[r2SCAN meta-GGA] Rh2Ge3 (space group C2/m): density of states at the Fermi level = 0.34 per eV per atom
[r2SCAN meta-GGA] Hf-Pd-Al compound Hf₂Pd₂Al (space group P4/mbm, tetragonal): real permittivity ε′ at 633 nm = 0.65, Im(ε) at 633 nm = 20
[r²SCAN+rVV10] calcium yttrium gold telluride CaYAuTe₃ (space group Pnma, orthorhombic): enthalpy of formation = -1.33 eV per atom
[r2SCAN meta-GGA] LaAu8Al2 (space group P-1): elastic constant C45 = -1.7 GPa, elastic constant C46 = 4.3 GPa, elastic constant C56 = 5.9 GPa
[r2SCAN meta-GGA] β-LiSn (space group I41/amd): average interband dielectric loss factor ε″ over the 800–2500 nm band = 36
[r2SCAN meta-GGA] W3Mn3C (space group Fd-3m): density of states at the Fermi level = 0.41 per eV per atom
[r²SCAN+U shifted to the HSE06 gap] yttrium nickel palladium oxide Y₂NiPdO₆ (space group P2₁/c, monoclinic): n_∞ = 2.44, electronic contribution to the dielectric constant = 5.95, real part of the complex refractive index at 589 nm = 2.62, long-wavelength refractive-index anisotropy = 0.069, optical birefringence at 589 nm = 0.088, Abbe value = 8.9
[r²SCAN+rVV10] yttrium aluminum antimonide Y₂AlSb (space group Amm2, orthorhombic): Fermi-level DOS projected onto Y 4d orbitals (per eV per Y atom) = 0.79, Fermi-level DOS projected onto Al 3p orbitals (per eV per Al atom) = 0.28, Fermi-level DOS projected onto Sb 5s orbitals (per eV per Sb atom) = 0.006, Fermi-level DOS projected onto Sb 5p orbitals (per eV per Sb atom) = 0.086
[HSE06 hybrid DFT] LiEuP4O12 (space group C2/c): calculated minimum vertical gap between the valence and conduction bands = 3.69 eV
[r2SCAN meta-GGA] Sr3Ca12Ag (space group P4/mmm): density of states at the Fermi level = 1.17 per eV per atom
[r2SCAN meta-GGA] La-Ru-Al compound La₂Ru₃Al (space group P6₃/mmc, hexagonal): color coordinate L* = 83, a* value = -1, colour coordinate b* = 4, chroma in the CIE L*a*b* colour space = 4
[r2SCAN meta-GGA] Ag2GeSiS4 (space group Pmn21): calculated direct-gap volume deformation potential a_V = 2.67 eV, bulk modulus under hydrostatic loading = 45.7 GPa